When the gas-phase reaction SnF3(OH) → SnF3 + OH is calculated with PBE0-D3(BJ), the Sn-O bond distance to the departing ligand in the reactant complex is 1.922 Å, the total Wiberg-Mayer bond index to the leaving ligand is 0.82, the k_rel (relaxed force constant) of the bond undergoing dissociation is 383 N/m, the net charge on the dissociating ligand in the undissociated reactant from Bader analysis is -0.57 e and the electronic bond dissociation energy without fragment relaxation is 355 kJ mol⁻¹.
We ran CCSD(T)//ωB97X-D3(BJ) on the gas-phase dissociative ionization e⁻ + Al(SiMe3)Cl2 → Al(SiMe3)Cl⁺ (rearranged) + Cl + 2 e⁻ (remark: not checked against measurements) and found that its 0 K thermochemical limit for the reaction is 11.04 eV.
We ran r2SCAN on heavily germanium-doped 3C-SiC (F-43m) with 1.56% carbon-site substitution (7.6×10²⁰ cm⁻³) (neutral dopants arranged periodically, fixed undoped r2SCAN cell, without spin-orbit interaction) (remark: not checked against measurements) and found that its number of free carriers per dopant atom in the host bands is 0.00.
We ran RPBE//rev-vdW-DF2 on the reaction Al(CH3CH(CH2)CH3)2(dmap)* → Al(CH3CH(CH2)CH3)(dmap)* + CH3CH(CH2)CH3* on Al/Ni-terminated NiAl(110) (dmap: 1-dimethylamino-2-propoxide) (remark: this method puts whole depositions too far uphill) and found that its ΔrE for separately adsorbed species is -0.20 eV.
We ran LC-ωPBE-D3(BJ)/SMD//B3LYP-D4 on the aqueous cleavage of the Si-N bond of SiF2-NH in the ring SiF2NH(SiH2NH)2 (a cluster model of silicon nitride) by F⁻ (3 further explicit waters, etchant at 1 mol/L, associative path) (remark: this method missed its lab check; the change with temperature is unreliable; ωB97M-V's Si-N barriers are far below those from measured etch rates) and found that its log10 of the Eyring rate constant per bond (s⁻¹) at 80 °C and 1 M etchant is -0.3.
We ran r2SCAN on an O atom (bonded to 1 In and 2 Ga; 3.39 Å from the defect) at an O vacancy (charge 0; the missing O was bonded to 1 In, 1 Ga and 2 Zn; nearest metals Ga at 1.7 Å, Zn at 1.7 Å, In at 2.6 Å, Zn at 2.8 Å and Ga at 3.7 Å) in non-crystalline InGaZnO4 formed by cooling at 3 kelvin per picosecond (remark: not checked against measurements; a learned potential made the glass; with the core hole its sign may differ) and found that its initial-state O 1s core-level binding energy shift relative to the O average in the defect-free film is 0.04 eV and its initial-state O 1s core-level binding energy shift relative to the same atom in the defect-free structure is -0.33 eV.
We ran LAK on Si substituting for Hf in a stack of amorphous HfO2 sandwiched between TiN(001) electrodes, with 5.2 nm⁻² of excess O (3.1 Å from the electrode's outer plane at interface 1, in the amorphous HfO2, at a site bonded to 1 N + 7 O, 8.6×10¹³ per cm²) (remark: one site in one model; the defect moves or rebonds away from this site; not checked against measurements) and found that its formation energy ΔE_form at μe = electrode Fermi energy (reference phases: Si and HCP Hf) is 2.94 eV.
When gaseous GaMe3(NH3) (name: amminetrimethylgallium) is calculated with r²SCAN-D4//ωB97X-D3(BJ) (remark: not checked against measurements), the vertical IE is 8.43 eV and the first adiabatic ionization energy is 7.57 eV.
When hydroxylated anatase TiO2(001), with 4.7 terminal OH per nm², after adsorbing 4.7 HCl per nm² (1.28 nm² cell) is calculated with HSE06//r²SCAN+rVV10, the ΔE_vac vs. the unmodified surface (referenced to the potential deep in the slab) is 0.54 eV.
We ran HSE06 on wurtzite Al0.67Sc0.33N with Ti on 2.08% of the cation sites and C on 2.08% of the anion sites (stress-free, one quasi-random Al31Sc16TiCN47 cell) and found that its low-frequency dielectric constant for E ⊥ c, clamped cell is 9.46 and its ε33^S (static) is 13.31.
We ran rev-vdW-DF2 on dissociation of adsorbed cyclo[C(CH2)CCHCHCH] into cyclo[C(CH)CCHCHCH]* and H* on Al/Sc-terminated Al3Sc(111) (remark: this method missed its lab check) and found that its ETS − EIS, with the adsorbed reactant as initial state is 1.08 eV.
We ran r2SCAN on an In atom (bonded to 5 O; to 6 O without the defect; 2.45 Å from the defect) at an O vacancy (charge 0; the missing O was bonded to 1 In and 2 Ga; nearest metals Ga at 2.0 Å, In at 2.1 Å, Ga at 2.3 Å, In at 2.4 Å and In at 3.2 Å) in amorphous In-Ga mixed oxide with a molar In-to-Ga ratio of 2:1 (remark: not checked against measurements; a learned potential made the glass; with the core hole its sign may differ) and found that its initial-state In 1s core-level binding energy shift relative to the In average in the defect-free film is -0.07 eV and its initial-state In 1s core-level binding energy shift relative to the same atom in the defect-free structure is 0.32 eV.